Simulation summary

[r2SCAN+rVV10] Ba2TeBr2 (space group P-3m1): electron DOS effective mass = 1.3 m_e, effective density of states in the conduction band at 300 K = 3.7e+19 cm⁻³, energy distance from the lowest conduction band to the next = 1.33 eV, mh = 2.5 m_e, valence band DOS mass = 5.6 m_e, Nv at 300 K = 3.3e+20 cm⁻³
[HSE06] C12H11ClN4O2 (space group P-1): theoretical direct band gap = 3.69 eV, theoretical band gap with SOC = 3.69 eV
[r2SCAN] Nb2GeSiSb2 (space group P-4m2): Ge quadrupolar coupling constant CQ (absolute value) = 60.4 MHz, highest nuclear quadrupole resonance frequency of germanium = 10.1 MHz, EFG Vzz (Si) = -5.34 ×10²¹ V/m², asymmetry parameter of the electric field gradient at Si = 0.00, EFG Vzz (Sb) = 6.60 ×10²¹ V/m², asymmetry parameter of the electric field gradient at Sb = 0.05
[r2SCAN] ordered W0.625Mo0.375 (space group P4/mmm): elastic stiffness C11 = 537 GPa, elastic stiffness C12 = 190 GPa, elastic stiffness C13 = 185 GPa, elastic stiffness C33 = 537 GPa, elastic stiffness C44 = 135 GPa, elastic stiffness C66 = 134 GPa
[r2SCAN] Na2Tl(CO3)(PO4) (space group P2_1/m): electronic band gap at the r2SCAN level without SOC = 1.81 eV
[r2SCAN] YPt4GaAl2 (space group R-3m): ε1 at 633 nm = -10, ε2 at 633 nm = 22
[HSE06] LuCuOS (space group P4/nmm): theoretical direct band gap = 2.53 eV, theoretical band gap with SOC = 2.51 eV
[r2SCAN] Zr2Ta3Ir (space group P6_3/mmc): Zr 4d partial density of states at the Fermi level per eV per Zr atom = 0.50, Ta 5d partial density of states at the Fermi level per eV per Ta atom = 0.54, Ir 5d partial density of states at the Fermi level per eV per Ir atom = 0.46